{"compound": "Cu9ZnGa2", "space_group": "P4/mmm", "system": "point defect Zn_Cu[0] (site 1 of 4), simulation box of 48 atoms", "method": "r2SCAN+rVV10", "density of states within about 0.4 eV of the Fermi level [states/eV per atom]": 0.274}
{"compound": "Mg5Ag5Zn2", "space_group": "C2/m", "system": "point defect V_Mg[0] (site 2 of 3), relative to the pure elements, supercell of 36 atoms", "method": "GGA-PBEsol", "formation energy [eV]": 1.11}
{"compound": "Cd2ZnSe3", "space_group": "P3m1", "system": "(11-20) surface, 6.3 Å film", "method": "GGA-PBEsol", "electron affinity [eV]": 4.06}
{"compound": "Ga5N2P2As", "space_group": "Imm2", "system": "(100) surface, 3.6 Å film", "method": "HSE", "surface energy [J/m2]": 0.56}